Computed values

| Compound | Space group | Case | Functional | Result |
|---|---|---|---|---|
| ThCr2Si2-type LaCo2Si2 | I4/mmm | neutral Co-on-Si antisite, 25-atom cell | GGA-PBEsol | electronic density of states near the Fermi level (within about 0.4 eV) 0.808 states/eV per atom |
| Ga5N4As | R3m | - | SOGGA | electronic density of states near the Fermi level (within about 0.4 eV) 0.115 states/eV per atom |
| ZrRhCuSi2 | I-4m2 | neutral Zr-on-Rh antisite, 25-atom cell | rMS-RPBEl | electronic density of states near the Fermi level (within about 0.4 eV) 0.454 states/eV per atom |
| CaTi2Ir2 | I4/mmm, no. 139 | - | vdW-DF-C09 | electronic density of states near the Fermi level (within about 0.4 eV) 0.733 states/eV per atom |
| CuBSe2 | C2/m, no. 12 | Bi replacing Se (Bi_Se) (4-fold site), substitution level 1/16 | AM05 | electronic density of states near the Fermi level (within about 0.4 eV) 0.293 states/eV per atom |
| Mn7AsP3 | P-6m2, no. 187 | - | GGA-PBEsol | electronic density of states near the Fermi level (within about 0.4 eV) 0.907 states/eV per atom; spin polarization P close to the Fermi level 2.92 %; maximum spin magnetic moment on a single atom 3.418 Bohr magnetons; mixing enthalpy with respect to P-6m2 Mn7P4 and P-6m2 Mn7As4 54.72 meV per atom |
| NbMo7 | R-3m, no. 166 | Zr replacing Nb (Zr_Nb), substitution level 1/4 | r²SCAN | electronic density of states near the Fermi level (within about 0.4 eV) 0.500 states/eV per atom |
| NbW3S7Se | P3m1, no. 156 | Br replacing S (Br_S) (site 6 of 7), substitution level 1/21 | rev-vdW-DF2 | electronic density of states near the Fermi level (within about 0.4 eV) 0.296 states/eV per atom |
| Sc3Ni4P4 | C2/m, no. 12 | - | HSE12s | electronic density of states near the Fermi level (within about 0.4 eV) 0.228 states/eV per atom |
| RhPd4Zn5 | P4/mmm, no. 123 | Ga replacing Zn (Ga_Zn) (site 1 of 3), substitution level 1/20 | r²SCAN | electronic density of states near the Fermi level (within about 0.4 eV) 0.273 states/eV per atom |
| Pd5Au2Cu | Pbam, no. 55 | Ni replacing Pd (Ni_Pd) (site 3 of 3), substitution level 1/20 | r2SCAN+rVV10 | electronic density of states near the Fermi level (within about 0.4 eV) 0.885 states/eV per atom; spin polarization P close to the Fermi level -6.48 %; maximum spin magnetic moment on a single atom 1.217 Bohr magnetons |
| CaZrIr2 | P4/mmm, no. 123 | - | r2SCAN+SOC | electronic density of states near the Fermi level (within about 0.4 eV) 0.348 states/eV per atom |
| VSn2PtSe8 | P2/m, no. 10 | Bi replacing Se (Bi_Se) (next to 1 Pt and 2 Sn), substitution level 1/16 | LDA | electronic density of states near the Fermi level (within about 0.4 eV) 0.480 states/eV per atom; spin polarization P close to the Fermi level 40.17 %; net spin magnetic moment per cell 2.766 Bohr magnetons; maximum spin magnetic moment on a single atom 1.538 Bohr magnetons |
| BaCaGa2Si2 | P6_3/mmc, no. 194 | neutral Si-on-Ga antisite (Si_Ga), simulation box of 36 atoms | GGA-PBEsol | electronic density of states near the Fermi level (within about 0.4 eV) 0.350 states/eV per atom |
| Y2PtSi3 | P6/mmm, no. 191 | Zn replacing Si (Zn_Si), substitution level 1/12 | GGA-PBEsol | electronic density of states near the Fermi level (within about 0.4 eV) 0.376 states/eV per atom |
| LuY2Fe3Co6 | R-3m, no. 166 | - | N12 | electronic density of states near the Fermi level (within about 0.4 eV) 1.079 states/eV per atom; spin polarization P close to the Fermi level -42.13 %; maximum spin magnetic moment on a single atom 2.386 Bohr magnetons |